DFT results

At the r2SCAN-D4/SMD//B3LYP-D4 level, the reaction of the OH⁻ anion with GeCl2(OH)–OGeH3 (model compound for GeO2) that cleaves the Ge–O linkage in water (associative pathway, 3 additional explicit waters, etchant concentration 1 mol/L) (remark: this method missed its lab check) shows a reactant-complex free energy at 25 °C, referenced to the free reactants of -27.2 kJ mol⁻¹, a Gibbs activation energy ΔG‡ of TS1 measured from the separate reactants (2 H transfers with formation of the Ge-O bond, 25 °C) of 4.0 kJ mol⁻¹, a Gibbs free energy of the first intermediate (adduct) relative to the separated reactants at 25 °C of -61.7 kJ mol⁻¹, a free energy of the second transition state (formation of the Ge–O bond) relative to the isolated reactants at 25 °C of -30.5 kJ mol⁻¹, a ΔG of the second intermediate vs. separated reactants (adduct, 25 °C) of -38.1 kJ mol⁻¹ and a free energy at 25 °C of the third activated complex (3 hydrogen transfers) with the separated reactants taken as zero of -21.4 kJ mol⁻¹.
According to r²SCAN, monoclinic Hf0.5Zr0.5O2, space group P21/c, doped with lanthanum (6.25% of cation sites) and containing 1.56% compensating oxygen vacancies (on a (001) polar-phase template at +2% epitaxial strain, in its own energetically favored orientation, one Hf15Zr15La2O63 quasirandom configuration) (remark: not checked against measurements) has a shortest lattice parameter of the pseudocubic cell of 5.177 Å, an intermediate axis length of the pseudocubic unit cell of 5.179 Å and a longest pseudocubic axis of 5.404 Å.
According to RPBE ΔSCF on r2SCAN+rVV10 geometries, an O atom (bonded to C and Si, and to W of the surface) of intact adsorbed SiMe3(OMe) on adsorbate-free W (110) facet (at a coverage of 0.88/nm²) (remark: not checked against measurements) has a core-level O 1s binding-energy shift (relative to O bonded to C and Si in gaseous SiMe3(OMe), after adding the adsorbate-free surface's work function) of 0.14 eV.
At the r2SCAN+rVV10 level, monoclinic HfO2, space group P21/c, with Ge substituted on 25% of the cation sublattice (cell and ions relaxed to zero stress, single Hf24Ge8O64 SQS cell) (remark: not checked against measurements; the monoclinic phase is strongly distorted) shows a B_VRH of 208 GPa and a polycrystalline shear modulus in the Hill approximation of 79 GPa.
According to HSE06 on r2SCAN geometries, an O atom (bonded to 1 In, 1 Ga and 2 Zn at 1.92 to 2.13 Å) in amorphous phase of InGaZnO4 (3 K/ps quench) (non-defective cell, melt-quench realization 7) (remark: such values missed their lab check; a learned potential made the glass) has a ¹⁷O quadrupolar coupling constant C_Q of -2.23 MHz.
At the GGA-PBEsol level, the [1-10] step on the (110) surface of Al1 Ru1 (space group Pm-3m, no. 221) (single-height unreconstructed steps separated by 6.0 Å terraces on (2 2 -1), edge termination ranked second in stability by PBEsol at the centre of the chemical potential window, lowest coordination number 7 on Ru, 0.5 Al atoms missing per period with respect to bulk and terraces, evaluated at the Al site having 9 neighbours out to 3.09 Å) shows an outward displacement from the bulk position normal to the vicinal surface of 0.00 Å and a mean signed deviation of bond lengths from their bulk values of -0.8 %.
At the transition-state theory on optB88-vdW//r2SCAN+rVV10 level, the reaction [C8H17O3P]H* + RuO4 → [C8H17O3P]ORuO2(OH)* at a full inhibitor layer of octylphosphonic acid (bound by OctPO3H2 + OH* → PC8H18O3* + H2O; 0.7 per nm²) on methylated a-SiO2 slab modeling SiOCH, bearing 2.8 Si-CH3 groups and 1.4 OH groups per nm² (surface cell area 1.45 nm², p = 10 Pa) (remark: not checked against measurements; one patch of a glass that a learned potential made; the slab may have a lower form; with estimated vibrations) shows an Arrhenius activation energy of the surface reaction starting from the adsorbed state at 250 °C of 0.87 eV, a log10 of the rate constant from the adsorbed state in s⁻¹ at 250 °C of 3.8, a log10 of the reverse rate constant in s⁻¹ at 250 °C of -2.5 and a log10 of the reaction probability per impingement at T = 250 °C of -8.0.
At the GGA-PBEsol level, a ruthenium-for-aluminum substitution in Al3 Ti1 (space group I4/mmm, no. 139) (Wyckoff position 2b (Al), D0_22 phase) (remark: not checked against measurements) shows an E_f − E_f,min for Ru sites, Al-rich limit bounded by zero native defect formation energy of 3.03 eV, an E_f − E_f,min for Ru sites, Ti-rich limit bounded by zero native defect formation energy of 0.64 eV and a ΔEf relative to the most stable Ru site (midpoint chemical potentials) of 1.78 eV.
At the ωB97M-V/SMD//B3LYP-D4 with no outer waters level, [Ga(H3SiO4)2(H2O)4]+ (solvent: water) (octahedral, singlet, ligand bound by 2 O, protonated at O ×6; ligand, in any protonation state: silicate) shows a Ga–O(ligand) Wiberg bond index of 0.56, a minimum Ga–water Wiberg bond order of 0.34 and a largest Wiberg index between gallium and any aqua ligand of 0.35.
According to PBEsol on rescaled r2SCAN geometries, interstitial O in ScAl (space group Pm-3m) (under 1 bar of O2, if no compound forms) (remark: not checked against measurements; beyond the dilute limit, so only a formal value) has a log₁₀ solubility of O (O/host atomic ratio) at 100 °C of 59.6, a log₁₀ solubility of O (O/host atomic ratio) at 400 °C of 31.1 and a log₁₀ solubility of O (O/host atomic ratio) at 800 °C of 18.0.
At the DFT-LDA level, Hf0.5Zr0.5O2:Pb (Pca2₁, 9.38% cation-site substitution, 4.69% of O sites vacant for charge balance) (cell and ions relaxed to zero stress, single Zr15Hf14Pb3O61 SQS cell) (remark: not checked against measurements) shows a calculated band gap (counting any defect levels) of 2.78 eV.
According to PBEsol + dilute-defect thermodynamics with r2SCAN vibrations, a titanium monovacancy in Si2 Ti1 (space group Cmcm, no. 63) (remark: the same calculation in r2SCAN missed its lab check on diffusion in compounds) has a base-10 logarithm of the equilibrium number of defects per lattice site at 400 °C in the stoichiometric compound of -7.9, a log10 of the equilibrium defect concentration per lattice site at 400 °C with 0.2 at.% excess Si of -2.5 and a log10 of the equilibrium defect concentration per lattice site at 400 °C with 0.2 at.% excess Ti of -16.4.
According to PBEsol ΔSCF on r2SCAN+rVV10 geometries, a surface O atom (bonded to 3 Zr, and to Hf of the adsorbate; 0.3 Å below the adsorbate-free surface's top heavy atom) beside the adsorbed product of the step HfCl3* → HfCl2* + Cl* (earlier: HfCl4 dissociates at its bond to Cl) on clean monoclinic ZrO2(-111) slab (at a coverage of 0.75/nm²) (remark: its lab check passed, but had no case like this; the product may have lower forms) has an O 1s BE (vs. E_vac of the adsorbate-free surface, one-point calibration to experiment) of 535.74 eV and a XPS chemical shift of O 1s from the substrate component of 0.40 eV.
At the optB88-vdW//rev-vdW-DF2 level, SiClF3/Ti5Si3(0001) with mixed Si/Ti termination (remark: the same calculation in rev-vdW-DF2 missed its lab check; the program warned about an electronic state; some starts fell apart, so it may be short-lived) shows a ΔE_ads (negative for stable adsorption) of -1.86 eV and a formation energy ΔEf with respect to gaseous HF, SiH4, HCl and H2 of -6.68 eV.
At the HSE06 on r2SCAN geometries level, a Zn atom (neighbours O at 1.90, 1.91, 2.05 and 2.11 Å; nearest metal Ga at 2.69 Å; 1.44 Å from the defect) at an O vacancy (charge +1; the missing O was bonded to 2 Ga and 2 Zn; nearest metals Zn at 1.4 Å, Ga at 1.8 Å, Zn at 2.3 Å, Ga at 2.3 Å and Ga at 3.4 Å) in amorphous mixed oxide of indium, gallium and zinc in the atomic proportions 1:3:2 (remark: not checked against measurements; a learned potential made the glass; the isotropic part lacks core polarization; this form is never the stable one in HSE06) shows an isotropic value of the ⁶⁷Zn hyperfine A tensor of 60.4 MHz, a principal ⁶⁷Zn HFCC (smallest in magnitude) of 50.4 MHz, an intermediate-magnitude ⁶⁷Zn A-tensor principal component of 54.3 MHz and a zinc-67 principal hyperfine parameter A of largest magnitude of 76.5 MHz.
At the r2SCAN-D4/SMD//B3LYP-D4 level, aqueous-phase scission of the indium–arsenic bond in InCl2(H2O)-AsH2 (a molecular model for InAs) by HBr (3 additional explicit water molecules, 1 M preassociated etchant, incoming ligand binds to the metal first) (remark: this method missed its lab check; includes the metal's uptake of water; the metal may hold too few waters) shows a free energy of the product complex with respect to the isolated reactants at 25 °C of -2.5 kJ mol⁻¹.
According to B2GP-PLYP-D3(BJ)//ωB97X-D3(BJ), dissociative electron capture by gaseous Ru(CO)2(PF3) to form the Ru(CO)(PF3)⁻ anion and neutral CO (remark: not checked against measurements) has a thermochemical threshold Eth(0 K) of 0.13 eV.
At the ωB97M-V//ωB97X-D3(BJ) level, the gas-phase dissociation HfCl4(AsH3)⁺ → HfCl3(AsH3)⁺ + Cl (remark: not checked against measurements) shows a dissociation energy at 0 K of 1.70 eV.
According to ωB97M-V//ωB97X-D3(BJ), the gas-phase ligand exchange Rh(hfac)(CO)2 + AlH3 → RhH(CO)2 + AlH2(hfac) (hfac: hexafluoroacetylacetonate) has an Eckart tunneling correction factor for the highest transition state at 100 °C of 1, an Eckart tunneling correction factor for the highest transition state at 200 °C of 1, an Eckart tunneling correction factor for the highest transition state at 300 °C of 1 and an Eckart tunneling correction factor for the highest transition state at 400 °C of 1.
According to r2SCAN + a Boltzmann size-effect model, Lu1 Ni2 Si2 (space group I4/mmm, no. 139) ((100) single crystal, transport along [010], fully diffuse surface scattering (p = 0)) (remark: not checked against measurements; its bulk resistivity comes from a calculation that missed its lab check) has a resistivity of a 5 nm wide square wire at 295 K of 47.2 μΩ·cm, a resistivity of a 10 nm wide square wire at 295 K of 33.6 μΩ·cm and a resistivity of a 20 nm wide square wire at 295 K of 26.8 μΩ·cm.
At the RPBE//rev-vdW-DF2 level, the reaction Al(CH3)ClF* → AlClF* + CH3* on Al-terminated γ-TiAl(110) shows a forward activation barrier from the adsorbed reactant of 0.61 eV and an apparent activation energy relative to the gas-phase reactant of -0.51 eV.
At the r2SCAN+rVV10 level, WCl5 adsorbed on a full inhibitor layer of acetylacetone (enol) (bound by Hacac + NH2* → C5H7O2* + NH3; 3.4 per nm²) on NH2/NH-terminated amorphous Si3N4 (4.3 NH2/nm², 4.3 NH/nm²) (lateral cell area: 1.16 nm²) (remark: not checked against measurements; one patch of a glass that a learned potential made; the slab has a lower form) shows a molecular adsorption energy, E(surface + molecule) − E(surface) − E(molecule) of -1.69 eV.
According to RPBE//rev-vdW-DF2, the dissociation of adsorbed Hacac into adsorbed acac and H on Pt(111) (Hacac: acetylacetone (enol), acac: acetylacetonate) has an apparent activation energy relative to the gas-phase reactant of 0.97 eV.
At the one-shot HSE06 on r2SCAN+rVV10 orbitals and geometries level, a free-standing Hf0.5Zr0.5O2 slab (parent phase: polar orthorhombic Pca21, orientation: (111), cation layers: 5) (polar c axis, alternating Hf and Zr planes, 1×2 supercell, 1 OH⁻ adsorbed on the positive surface and 1 H⁺ on the negative surface per 91 Å² cell) (remark: not checked against measurements) shows a bulk energy of the parent phase with respect to monoclinic P21/c bulk of 66.1 meV per cation.